DFT results

Formula  System  Theory  Remark  log10 uptake rate on Cu(111) minus log10 uptake rate on SiOCH at 250 °C  log10 uptake rate on Cu(111) minus log10 uptake rate on SiOCH at 350 °C
bare Cu(111) versus methylated amorphous SiO2 (a model of SiOCH), with 2.8 Si-CH3 and 1.4 OH per nm²  initial uptake of bis(ethylcyclopentadienyl)ruthenium after the inhibitor 1-hexyne (100 Pa; a layer with a one-molecule gap in each cell wherever it stays), precursor at 10 Pa  transition-state theory on r²SCAN+rVV10 (no better than guessing on published processes)  this method missed its lab check on sticking probabilities; first steps on ideal surfaces, not a film's selectivity; one patch of a glass that a learned potential made; the slab may have a lower form; this approach missed its lab check on selectivity; uptake on Cu(111) is rough; uptake on SiOCH may be too high  -0.6  -1.2